DFT results

- MnFe2As2O10 [No. 70]: PBE+U net magnetization 0.9 μ_B/atom
- AuCo3In4 [P3m1]: PBEsol net magnetization 0.5 μ_B/atom
- VSn2S4Se2, free-standing 2D crystal: LDA net magnetization 0.1 μ_B/atom
- FeAl3Co4 [No. 123], biaxially strained by +3% in the (100) plane: r2SCAN net magnetization 0.7 μ_B/atom
- NiCoFe2 [No. 47]: TPSS net magnetization 1.8 μ_B/atom
- NbCrO4 [No. 65]: WC net magnetization 0.5 μ_B/atom
- Cr2K3RbF12 [No. 115]: PBE+U net magnetization 0.2 μ_B/atom
- NiMnPd2O4 [No. 12], cell parameters taken from Pd2CoNiO4: r2SCAN net magnetization 0.6 μ_B/atom
- CrW2N3 [No. 187]: PBEsol (remark: not the ground state) net magnetization 0.3 μ_B/atom
- FeP [No. 62], cell parameters taken from FeAs: PBEsol net magnetization 0.0 μ_B/atom
- ReTaSe4 [No. 187]: r2SCAN net magnetization 0.1 μ_B/atom
- NiFe2 [No. 139], biaxially strained by +1.6% in the (001) plane: PBEsol net magnetization 2.0 μ_B/atom
- Pd3FeMn2 [No. 65], [100]–[001] shear strain: +3.6%: LDA net magnetization 1.8 μ_B/atom
- AlTiO3 [No. 161], under uniaxial strain of +2% in the [1-100] direction: PBEsol net magnetization 0.2 μ_B/atom
- Pt3FeCo4 [No. 139], biaxially strained by +3% in the (001) plane: PBEsol net magnetization 1.4 μ_B/atom
- Co6WAl [No. 187]: PBEsol (remark: doubtful) net magnetization 0.6 μ_B/atom